DFT results

BeTe(110)/tetragonal BaTiO3(110) interface | r2SCAN+rVV10 | separation work: 1.48 J m-2 | minimum interfacial distance: 1.56 angstrom | interface dipole potential step ΔV: 1.92 eV
Pnnm Pd2B(101) on R-3m Bi2Te3(0001) | r2SCAN+rVV10 (remark: this method failed a lab check: work of separation) | separation work: 0.867 J m-2
Ge/ZnS0.1875Se0.75Te0.0625 heterostructure on a (110) GaAs substrate | HSE06 + spin-orbit coupling | barrier height for holes going from Ge to ZnS0.1875Se0.75Te0.0625: 1.49 eV | calculated band gap of Ge: 0.711 eV | calculated band gap of ZnS0.1875Se0.75Te0.0625: 2.24 eV
BeSiN2(100)/ZrSiO4(110) interface | r2SCAN+rVV10 | separation work: 0.858 J m-2 | minimum interfacial distance: 1.78 angstrom | interface dipole potential step ΔV: 1.83 eV
Immm Rb2PtS2(011) on Fd-3m Ge(111) | r2SCAN+rVV10 | separation work: 0.410 J m-2 | minimum interfacial distance: 3.43 angstrom | interface dipole potential step ΔV: -2.47 eV
WSe2(0001) covered by MgAl2Se4(0001), fit 2 | r2SCAN+rVV10 with HSE06 band edges | barrier height for holes going from MgAl2Se4 to WSe2: -0.213 eV | barrier height for electrons going from WSe2 to MgAl2Se4: 0.330 eV
Li3NbO4(100)/AlNbO4(001) interface | r2SCAN+rVV10 | separation work: 0.951 J m-2 | minimum interfacial distance: 1.91 angstrom | interface dipole potential step ΔV: -0.605 eV
MgCu2(110)/FePt(001) interface | r2SCAN+rVV10 | separation work: 3.51 J m-2 | minimum interfacial distance: 2.37 angstrom | ΔΦ (MgCu2 relative to FePt): -0.430 eV
Cd(0001) on TiO2(110) (rutile structure) | r2SCAN+rVV10 | interface distance d_int: 2.28 angstrom
PtSn(10-10)/Li2AgSb(110) interface | r2SCAN+rVV10 (remark: this method failed a lab check: work of separation) | separation work: 1.19 J m-2
Pd2Si(11-21)/Y2BiO2(101) interface | r2SCAN+rVV10 | separation work: 1.37 J m-2 | minimum interfacial distance: 1.74 angstrom | ΔΦ (Pd2Si relative to Y2BiO2): 1.38 eV
MoP(10-10) deposited on CoF2(100), fit 4 | r2SCAN+rVV10 with HSE06 band edges (remark: this method failed a lab check: a barrier's change between two metals on one substrate) | n-type barrier height: 3.25 eV | p-type barrier height: 1.71 eV
R-3c LaCuO3(10-14) on Amm2 BaTiO3(010) | r2SCAN+rVV10 with HSE06 band edges (remark: this method failed a lab check: a barrier's change between two metals on one substrate) | n-type barrier height: 2.09 eV | p-type barrier height: 1.42 eV
Pm-3m TiIr3(111) on P63/mmc Ru(0001) | r2SCAN+rVV10 | separation work: 6.20 J m-2 | minimum interfacial distance: 2.62 angstrom | ΔΦ (TiIr3 relative to Ru): 0.00380 eV
TiSi(210)/BaTe(100) interface | r2SCAN+rVV10 | minimum interfacial distance: 2.95 angstrom | interface dipole potential step ΔV: 1.15 eV
Nb3Ge(111)/NdGa2(0001) interface | r2SCAN+rVV10 | separation work: 3.88 J m-2 | minimum interfacial distance: 2.73 angstrom | ΔΦ (Nb3Ge relative to NdGa2): -0.686 eV